{"formula": "orthorhombic MgPd2In3", "sg": "Cmcm, #63", "case": "(001) surface plane", "xc": "DFT (r2SCAN)", "E_vac − E_F [eV]": 4.17}